Computed values

| Compound | Space group | System | Theory | Remark | Result | lab value |
|---|---|---|---|---|---|---|
| K2CuBiF6 | P4/mmm | - | PET-MAD-S 1.6 (machine-learned potential) | - | lowest optical phonon frequency at Γ (imaginary shown as negative) -76.27 cm-1 | - |
| tetragonal Bi1 Ca1 Li1 | No. 129 | - | r²SCAN | - | lowest optical phonon frequency at Γ (imaginary shown as negative) 59.45 cm-1 | - |
| Cl3 Cr1 | - | freestanding sheet, keeping the CrBr3 lattice | r²SCAN | - | lowest optical phonon frequency at Γ (imaginary shown as negative) 98.97 cm-1 | - |
| cubic C4 Hf1 Ta3 | No. 221 | - | SevenNet-0 (machine-learned potential) | - | lowest optical phonon frequency at Γ (imaginary shown as negative) 62.95 cm-1 | - |
| tetragonal As2 In6 P3 Sb1 | No. 115 | - | GGA-PBEsol | - | lowest optical phonon frequency at Γ (imaginary shown as negative) 34.77 cm-1 | - |
| orthorhombic As1 Fe1 Sb1 | No. 31 | - | PET-OMAD-S (machine-learned potential) | - | lowest optical phonon frequency at Γ (imaginary shown as negative) 93.49 cm-1 | - |
| Al4SbPAs2 | Pm | -0.75% uniaxial strain along [001] | PET-MAD-S 1.6 (machine-learned potential) | - | lowest optical phonon frequency at Γ (imaginary shown as negative) 59.08 cm-1 | - |
| Mo1 S2 | - | freestanding sheet, +2.4% in-plane biaxial strain | r²SCAN | - | lowest optical phonon frequency at Γ (imaginary shown as negative) 272.3 cm-1 | - |
| rhombohedral In1 S1 | No. 160 | - | PBE+D3(BJ) | - | lowest optical phonon frequency at Γ (imaginary shown as negative) 45.26 cm-1 | - |
| tetragonal As1 Li3 | No. 139 | keeping the Li3Sb lattice | revPBE+D3(BJ) | - | lowest optical phonon frequency at Γ (imaginary shown as negative) 168.1 cm-1 | - |
| cubic Al3 Cr1 | No. 221 | - | GGA-PBE | - | lowest optical phonon frequency at Γ (imaginary shown as negative) 221.0 cm-1 | - |
| lonsdaleite Ge | - | uniaxial [11-20] strain of +1%, laterally clamped | GFN1-xTB (tight binding) | - | lowest optical phonon frequency at Γ (imaginary shown as negative) 49.66 cm-1 | - |
| HfZrO4 | P-4m2 | +0.5% biaxial strain in the (001) plane | GGA-PBEsol | - | lowest optical phonon frequency at Γ (imaginary shown as negative) 86.83 cm-1; relative permittivity ε_r (electronic contribution, averaged over directions) 5.371 | - |
| orthorhombic Ba1 Bi1 Cl1 O2 | No. 63 | (001)-plane biaxial strain: -1% | PET-OMat-S (machine-learned potential) | - | lowest optical phonon frequency at Γ (imaginary shown as negative) 72.38 cm-1 | - |
| cubic Be1 F2 | No. 225 | - | GGA-PBE | - | lowest optical phonon frequency at Γ (imaginary shown as negative) -344.8 cm-1; relative permittivity ε_r (electronic contribution, averaged over directions) 2.540; static refractive index n(0) averaged over directions 1.594; birefringence (n_e − n_o) 0.000 | Be1 F2 (amorphous, glass): refractive index = 1.27 (at 589 nm) |
| trigonal Pt1 S2 | No. 164 | -0.8% [1-100] uniaxial strain | PET-MAD-S 1.6+D3(BJ) (machine-learned potential) | doubtful: it relaxed to a cell whose proportions differ from the given one's by over 8% | lowest optical phonon frequency at Γ (imaginary shown as negative) 303.5 cm-1 | - |